[r2SCAN] In2Ga2N3As in P3m1: N(E) within ~0.4 eV of E_F = 0.069 states/eV per atom
[r2SCAN] Li2Cd2Ag in P4/n, m/n superlattice, m = 2, n = 2: N(E) within ~0.4 eV of E_F = 0.283 states/eV per atom
[LDA] NiPdB in P4/mbm, m/n superlattice, m = 1, n = 1: N(E) within ~0.4 eV of E_F = 0.575 states/eV per atom
[LAK] Ni2Sn3 in P-3m1: N(E) within ~0.4 eV of E_F = 0.508 states/eV per atom
[LDA] TaCo3 in I4/mmm: N(E) within ~0.4 eV of E_F = 1.295 states/eV per atom
[r2SCAN] PdAgAuSe in Amm2, m/n superlattice, m = 1, n = 1: N(E) within ~0.4 eV of E_F = 0.270 states/eV per atom
[GAM] Zr6GeBi2 in P-6 (remark: doubtful: it relaxed to a cell whose proportions differ from the given one's by over 8%): N(E) within ~0.4 eV of E_F = 0.797 states/eV per atom
[HSEsol] Ca2Ga4SnGe in Cmmm: N(E) within ~0.4 eV of E_F = 0.342 states/eV per atom
[PBEsol] TaIr3 in P63/mmc: N(E) within ~0.4 eV of E_F = 0.393 states/eV per atom
[HSE12s] YSiGe in I-4m2, m/n superlattice, m = 1, n = 1: N(E) within ~0.4 eV of E_F = 0.313 states/eV per atom
[HSE06] CaPd2SnSi in I4mm: N(E) within ~0.4 eV of E_F = 0.410 states/eV per atom
[r2SCAN] TaNbNi3 in P4mm, m/n superlattice, m = 1, n = 1: N(E) within ~0.4 eV of E_F = 0.538 states/eV per atom